Computed values

r²SCAN+rVV10 predicts that the reaction N-H* + GaMe3 → N-GaMe2* + CH4 (first ligand exchange) on TiN(111) capped by a complete NH layer occupying the next N layer's sites (lateral cell area of 0.93 nm²) has a Bader charge of the reacting Ga atom at the transition state of 1.45 e and a Bader charge of the reacting C atom at the transition state of -0.38 e.